First-principles data

Crystal, Space group, Case, Functional, Remark, Result
interstitial N₂ in amorphous InGaZnO_x (In:Ga:Zn = 3:1:2), -, mean of void-adjacent sites, HISS, a learned potential made the glass; not checked against measurements; a lower hop is often missed; one hop doesn't show how mobile it is, lowest single-jump migration energy Em of N₂ (charge 0) 1.64 eV
"freestanding Hf₀.₅Zr₀.₅O₂ membrane with (-111) faces and 6 cation layers, derived from the monoclinic P21/c polymorph", -, "Hf and Zr on alternating cation planes, unpassivated surfaces, 2 Sc_Hf and 1 V_O per 44 Å² supercell, dopants in the next-to-outermost cation layer", one-shot HSE06 on r2SCAN+rVV10 orbitals and geometries, not checked against measurements; includes a move of the O vacancy to the surface; the k-mesh can miss a band edge, ionization energy of the surface near the dopants 6.90 eV; E_vac − E_VBM at the far surface 7.57 eV; χ (dopant-side surface) 1.76 eV; electron affinity χ on the far side of the film 2.43 eV; computed bandgap energy (counting any surface states) 5.14 eV
"cubic SiC (3C, F-43m) with 3.12% of the silicon atoms replaced by titanium (1.5×10²¹ cm⁻³)", -, "without spin-orbit coupling, periodic arrangement of neutral dopant atoms, undoped bulk r2SCAN cell dimensions", LAK on r2SCAN geometries, the same calculation in HSE06 missed its lab check, computed doping-induced band gap change between the host-like band edges 0.079 eV
bromine at the [1-10] tilt Σ3 (111) symmetric coincidence-site-lattice grain boundary in BCC Mo, -, A = 0.69 nm² per solute, r²SCAN, this method missed its lab check, "segregation energy at the most stable site, relative to a substitutional site in bulk Mo (negative = favorable segregation) -1.45 eV"
wurtzite aluminum nitride, P6₃mc, "pair made of silicon substituting for aluminum and yttrium substituting for aluminum, charge 0, spin 1/2, about C1 symmetry, nucleus: Al with 4 N at 1.86 to 1.96 Å, 2.97 Å from the atom with the most spin", HSE, the isotropic part lacks core polarization, a_iso(²⁷Al) 6.32 MHz; ²⁷Al anisotropic hyperfine constant b (A∥ = a + 2b) 6.94 MHz
hexagonal tantalum mononitride, P-6m2, bismuth substituting for tantalum, r²SCAN, -, Bader charge on Bi 0.83 e; μ(Bi) 0 μ_B; Ω_rel 8.3 Å3; shortest bismuth-nitrogen distance 2.41 Å; shortest bismuth-tantalum distance 2.92 Å
cubic PtAl, P2₁3, pair made of a nitrogen interstitial and an aluminum vacancy defect, RPBE, "not checked against measurements; a lower pair with a displaced host atom isn't counted; only metastable, as the same atoms are lower as a pair", "formation energy relative to the most stable N site in the extreme Pt-rich limit, where a native defect has zero formation energy 0.49 eV; formation energy relative to the most stable N site in the extreme Al-rich limit, where a native defect has zero formation energy 3.27 eV; formation energy above that of the most favorable N site, for chemical potentials at the middle of their allowed range 1.50 eV"
non-crystalline Ga-Zn oxide of metal composition Ga:Zn = 1:1, -, "O atom (bonded to 1 Ga and 2 Zn; 3.53 Å from the defect) at an O vacancy (charge 0; the missing O was bonded to 2 Ga and 2 Zn; nearest metals Ga at 1.2 Å, Ga at 1.6 Å, Zn at 2.4 Å, Zn at 2.4 Å and Zn at 3.4 Å)", LAK on r2SCAN geometries, such values missed their lab check; a learned potential made the glass, ¹⁷O QCC (C_Q) 4.67 MHz
clean Si₀.₅Ge₀.₅(100)-p(2×2) surface with buckled dimers, -, "recoil ejection of Ge from the surface, 1.22 nm² slab at 0 K, Ge launched at 8.459 eV along the outward normal from 0.05 Å below the top atom, 3 bonds to substrate Si, single run", r2SCAN molecular dynamics, -, normal kinetic energy of the Ge atom at 115.92 fs 1.31 eV; normal kinetic energy of the Ge atom at 147.72 fs 0.91 eV; normal kinetic energy of the Ge atom at 179.51 fs 0.76 eV
"bare, unpassivated (001) surface of the monoclinic polymorph of HfO₂", -, "surface O atom (bonded to 2 Hf, and to Ti of the adsorbate; 0.3 Å below the adsorbate-free surface's top heavy atom) beside intact adsorbed TiCl4, surface coverage 0.95 nm⁻²", r2SCAN on r2SCAN+rVV10 geometries, "the surface is metastable, as it has a lower form; at best metastable, as a reacted form is lower", "initial-state Bader charge of O (no core hole) -1.15 e; final-state Bader charge of O, including the core-hole charge -0.74 e"
N on Ge's site near the interface of pseudomorphic Si0.5Ge0.5 on Si(001), -, at a depth of 3.1 Å in the Si₀.₅Ge₀.₅ from interface 1, r²SCAN, one site in one model; the same calculation in HSE06 missed its lab check, (0/-1) charge transition level above the VBM of Si₀.₅Ge₀.₅ 0.12 eV
freestanding rutile-type SnO₂ (P42/mnm) nanosheet with (110) faces and a thickness of 6 cation layers, -, "2×1 surface cell, no adsorbates", r2SCAN+rVV10, not checked against measurements; the k-mesh can miss a band edge, depth of the bulk conduction band minimum below the mean vacuum level of the two faces 6.50 eV
a-In–Ga–Zn–O with cation ratio In:Ga:Zn = 1:4:1, -, "O atom (bonded to 1 In and 2 Ga; 2.61 Å from the defect) at interstitial H (charge -1; as H on metal; nearest metals Zn at 1.7 Å, In at 1.8 Å, Ga at 2.8 Å, Ga at 2.9 Å and Ga at 3.4 Å)", r²SCAN, "not checked against measurements; a learned potential made the glass; usually not the lowest form at this charge; without the cell's charged background, about 0.2 eV higher per unit of positive charge; with the core hole its sign may differ", "O 1s binding energy shift without final-state effects, relative to the O average in the defect-free film -0.37 eV; change in the atom's initial-state O 1s binding energy on introducing the defect -0.40 eV"
non-crystalline Ga-Zn oxide of metal composition Ga:Zn = 5:1, -, "Ga atom (bonded to 4 O; 3.37 Å from the defect) at an O vacancy (charge +2; the missing O was bonded to 3 Ga; nearest metals Ga at 1.9 Å, Ga at 2.6 Å, Ga at 2.8 Å, Ga at 3.0 Å and Ga at 3.0 Å)", HSE06 on r2SCAN geometries, such values missed their lab check; a learned potential made the glass; includes a lasting rearrangement of the glass, NQCC C_Q for Ga-71 -14.9 MHz
[MoO₂(C₃H₂O₄)(C₃H₃O₄)(OH)]²⁻ in aqueous solution, -, "distorted octahedral, singlet, ligand bound by 3 carboxyl O, protonated at carboxyl O; ligand, in any protonation state: malonate", B3LYP-D4/C-PCM with no outer waters, -, bond distance from molybdenum to the nearest carboxyl oxygen of the ligand 2.053 Å; longest Mo–O(carboxyl) bond length 2.316 Å; shortest Mo–oxo bond length 1.708 Å; longest Mo–oxo bond length 1.717 Å; length of the Mo–O(H) bond 1.899 Å
a single Mg adatom at a close-packed step of Ta(110), -, -, transition-state theory on PBEsol, the same calculation in r2SCAN+rVV10 missed its lab check on barriers, step-down hop rate per path at 25 °C 5900 s⁻¹; step-down hop rate per path at 100 °C 320000 s⁻¹; step-down hop rate per path at 250 °C 3.1e+07 s⁻¹; step-down hop rate per path at 400 °C 3.9e+08 s⁻¹
gaseous GaMe3(NH3), -, name: amminetrimethylgallium, G0W0@ωB97X-D3(BJ)//ωB97X-D3(BJ), -, "binding energy of the occupied level numbered 1 from the HOMO, degenerate sets counted once 9.0 eV"
reaction C2H2* → 2 CH* on Al-terminated θ-CuAl2(001) precovered with 5.5 N per nm², -, A = 1.46 nm², optB88-vdW//rev-vdW-DF2, "not checked against measurements; the surface itself rearranges; the layer rearranges into a higher form than its reference, and a lower one may exist; an adsorbed state may be short-lived", reaction energy with each species adsorbed separately -1.55 eV
amorphous SiO2 with one OH group to six Si (modelled as Si36O75H6), -, "one NO molecule, at one cell's bottleneck, centred 2.35 Å from the nearest atom of the undisturbed glass, closest contact N to O 2.58 Å, at the transition state", r2SCAN+rVV10, the glass is a bond-switching model; the search can miss sites where the gas takes an electron or reacts, "highest harmonic normal-mode frequency of the gas species with the glass network fixed 1970 cm-1; 2nd highest harmonic normal-mode frequency of the gas species with the glass network fixed 240 cm-1; 3rd highest harmonic frequency from the guest-only partial Hessian 200 cm-1; ω_harm of the guest (4th highest mode, fixed host) 130 cm-1; ω_harm of the guest (5th highest mode, fixed host) 110 cm-1"
cubic indium(III) phosphide, F-43m, "pair made of cadmium substituting for indium and silicon substituting for indium, charge 0, Cs symmetry, local vibrational mode: the 8th highest of 8 found about its light atoms, in a phonon gap", r²SCAN, "its lab check passed, but had no case like this; further local modes may be missing", harmonic vibrational frequency shift on substituting ³⁰Si for the defect's ²⁸Si -1.7 cm-1
tetragonal lead titanium oxide, P4mm, scandium substituting for lead, DD-RSH-CAM, this method missed its lab check on levels, PL band width W(300 K) for hole capture by the 0 state 0.73 eV
Ru(0001) (clean surface), -, "Cr atom (bonded to 6 C, and to 3 Ru of the surface) of intact adsorbed Cr(CO)6, surface coverage 0.99 nm⁻²", r2SCAN ΔSCF on r2SCAN+rVV10 geometries, "its lab check passed, but had no case like this; its calibration, in a metal, may not carry over; at best metastable, as a reacted form is lower; less sure for a transition metal in a compound", "Cr 2p3/2 BE (vs. EF, one-point calibration to experiment) 574.29 eV"
vitreous La₂Si₂O₇, -, "reaction Si-O + CH3OH → Si-OCH3 + H-O of one molecule with one Si-O bond, at one 1.63 Å bond picked for a low transition state and for a low product, with the attacked Si bonded to 4 O, and the leaving O to 1 Si and 2 La at angles of 100° and 130° to the bond", r2SCAN+rVV10, this method missed its lab check on reaction energies; a learned potential made the glass; other bonds change too; the search is unsure in glasses with a metal; includes a lasting rearrangement of the glass, product-state energy with the free molecule plus empty glass as the zero of energy (negative = more stable) -0.87 eV
monoclinic zirconium oxide, -, "carbon substituting for oxygen, O site, CN = 3 (Zr), d_avg = 2.09 Å, M = 1 μB (q = +3), 2 μB (q = +2)", DD-r2SCAN, "it has rearranged away from the named sites; one charge is never the lowest (negative U); the spin is unsure; other motions may carry the capture; the carrier changes its orbital on the way; one vibration describes it poorly; the host also self-traps holes; from an extrapolated curve; such barriers missed their lab check, and real ones can be far lower", hole capture barrier from Marcus theory (initial charge state +2) 0.01 eV
reaction of H₂O₂ with Si(OSiH₃)(OH)₂–OSiH₃ (model compound for SiO₂) in water that cleaves the Si–O linkage but not the reagent's O–O bond, -, "3 added explicit waters, c(etchant) = 1 mol/L, associative path instead of the lowest path located", DLPNO-CCSD(T)/CBS//B3LYP-D4 plus ωB97M-V/SMD solvation, this method missed its lab check, "ΔG‡(25 °C, largest rise from reactants or any earlier minimum) 94.8 kJ mol⁻¹"
"PtSSe(Se-Pt-S)/HfS₂ in AbC AbC stacking, PtSSe on top and its atoms listed from the bottom", -, "stacking notation starts at the bottom, capitals mark anions, common in-plane lattice imposed on the layers", r2SCAN+rVV10, not checked against measurements, vertical distance between the nearest atomic planes of adjacent layers 3.072 Å; dipole potential step (upper vacuum relative to lower vacuum) -743.8 mV; ω_shear (rigid layers) 15.9 cm-1; interlayer breathing mode of rigid layers 27.8 cm-1; Δne transferred from the lower to the upper layer 0.46 ×10¹² cm⁻²
"GeF₃-NHGe(OH)₃ + H2O reaction (aq, Ge–N cleavage, cluster model of oxidized Ge nitride surface)", -, "+3 explicit H2O, pure H2O, associative", r2SCAN-D4/SMD//B3LYP-D4, "this method missed its lab check; in ωB97M-V/SMD it lies below a neighboring minimum, so is no barrier from that side", "relative free energy of the second transition structure (H transfer) at 25 °C, with the sum of the isolated reactants set to zero -36.9 kJ mol⁻¹"
Co(0001) (clean surface), -, "surface Co atom (bonded to 9 Co, and to O of the adsorbate; 0.1 Å above the adsorbate-free surface's top heavy atom) beside intact adsorbed H2O2, surface coverage 1.19 nm⁻²", RPBE ΔSCF on r2SCAN+rVV10 geometries, "at best metastable, as a reacted form is lower; about the mean of a spin-split line", cobalt 2p3/2 core-electron binding energy shift (ΔCEBE) from the same level in the substrate -0.11 eV
sphalerite zinc(II) selenide, -, "fluorine substituting for selenium, charge state +1, off-center F, free-carrier scattering neglected", HSE06 (partly with r2SCAN force constants) + T-matrix and Boltzmann transport, the same calculation in r2SCAN missed its lab check on dopants that give free carriers; the defect's scattering is probably a little low, critical defect concentration for a 10% drop in κL at 300 K 7.1e+18 cm^-3; critical defect concentration for a 50% drop in κL at 300 K 1e+20 cm^-3
"hydroxylated β-Ga2O3(010), with 5.8 terminal OH and 5.8 bridging OH per nm²", -, "reaction O-H* + AlMe3 → O-AlMe2* + CH4 (first ligand exchange), 1.37 nm² cell", rev-vdW-DF2//r2SCAN+rVV10, not checked against measurements, "adsorption energy before reaction (negative if bound) -1.31 eV; energy of reaction between isolated reactants and isolated products -2.79 eV; energy change from the separated reactants to the separated products, at the energetically preferred site found -2.86 eV; ΔE_rxn from the separated reactants to the adsorbed products, prior to desorption -2.94 eV; energy required to desorb the gaseous product 0.15 eV"
tin grain-boundary diffusion along the CSL Σ5 (210)[001] symmetric tilt boundary in face-centred cubic iridium, -, -, RPBE, the same calculation in r2SCAN missed its lab check, "Em of the substitutional Sn–Ir vacancy pair along [001] 2.43 eV; Em of the substitutional Sn–Ir vacancy pair along [1-20] 2.69 eV; Sn interstitial/interstitialcy migration energy, [001] direction 1.56 eV; Sn interstitial/interstitialcy migration energy, [1-20] direction 2.18 eV"
anatase TiO₂(001) hydroxylated to 4.7 terminal OH groups/nm², -, "Ti atom (in C4H13N2OTi; bonded to O and 2 N, and to O of the surface) of the adsorbed product of the step O-Ti(NMe2)3* + OH → O-Ti(NMe2)2(OH)* + NMe2 (earlier: Ti(NMe2)4 binds at O-H and loses NMe2 as HNMe2), surface coverage 0.78 nm⁻²", PBEsol ΔSCF on r2SCAN+rVV10 geometries, not checked against measurements; the real surface's full reconstruction is left out; the product may have lower forms; less sure for a transition metal in a compound, core-level Ti 2p3/2 binding-energy shift (relative to Ti bonded to 4 N in gaseous Ti(NMe2)4) 0.86 eV